Relaxed structures from a DFT study of the reaction Si3H8* + I* → SiH3SiH2SiH2* + HI* on Si-terminated Mo3Si(110) precovered with 5.9 I per nm²

They can include metastable forms and reference structures, such as a clean host or a free molecule. Learned potentials proposed many of the starting structures, and made any amorphous part.

A slab (I8Mo48Si24), relaxed in rev-vdW-DF2 with the first 32 atoms held:
80
Lattice="11.9807 0 0 -3.9936 11.2955 0 0 0 30" pbc="T T F"
Si 5.99 0 6
Si 9.984 1.412 6
Si 1.997 2.824 6
Si 5.99 4.236 6
Si -1.997 5.648 6
Si 1.997 7.06 6
Si 5.99 8.472 6
Si -1.997 9.884 6
Mo 0.499 0.706 6.865
Mo 3.494 0.706 6.865
Mo -0.499 3.53 6.865
Mo 8.486 3.53 6.865
Mo 4.493 6.354 6.865
Mo 7.488 6.354 6.865
Mo 0.499 9.178 6.865
Mo 3.494 9.178 6.865
Mo 7.987 0.706 7.729
Mo 5.99 2.118 7.729
Mo 3.994 3.53 7.729
Mo 1.997 4.942 7.729
Mo 0 6.354 7.729
Mo -1.997 7.766 7.729
Mo 7.987 9.178 7.729
Mo 5.99 10.589 7.729
Mo 1.498 2.118 8.594
Mo 10.483 2.118 8.594
Mo 6.489 4.942 8.594
Mo 9.485 4.942 8.594
Mo 2.496 7.766 8.594
Mo 5.491 7.766 8.594
Mo -1.498 10.589 8.594
Mo 1.498 10.589 8.594
Si 7.98 2.826 9.435
Si 0.008 4.238 9.438
Si 3.995 5.646 9.438
Si 7.987 7.069 9.435
Si -0.005 8.479 9.447
Si 3.985 9.892 9.438
Si -3.992 11.293 9.44
Si 3.993 1.411 9.451
Mo 9.418 0.625 10.317
Mo 6.535 0.802 10.332
Mo 5.414 3.434 10.341
Mo 2.57 3.603 10.323
Mo 1.426 6.282 10.319
Mo -1.436 6.438 10.311
Mo -2.553 9.103 10.325
Mo 6.546 9.265 10.319
Mo -0.002 2.115 11.1
Mo 9.991 3.537 11.121
Mo 7.993 4.95 11.105
Mo 5.991 6.35 11.118
Mo 3.997 7.769 11.117
Mo 1.992 9.168 11.123
Mo 0 10.593 11.146
Mo 2.004 0.717 11.161
Mo 7.652 2.294 12.12
Mo 0.351 4.811 12.116
Mo 3.637 5.097 12.123
Mo 8.373 7.594 12.111
Mo 4.393 10.412 12.113
Mo 7.618 10.743 12.138
Mo -0.379 7.906 12.166
Mo 4.33 1.94 12.275
Si 5.994 0.043 12.685
Si 9.96 1.377 12.682
Si 1.99 2.882 12.693
Si 5.954 4.2 12.695
Si -1.955 5.738 12.671
Si 1.941 7.023 12.702
Si 5.998 8.527 12.691
Si -2.049 9.839 12.708
I 7.451 3.382 14.786
I 0.557 3.822 14.794
I 3.403 6.233 14.787
I 7.324 7.579 14.823
I 3.292 10.491 14.808
I 11.182 0.257 14.85
I -0.763 8.881 14.871
I 4.036 1.721 15.027
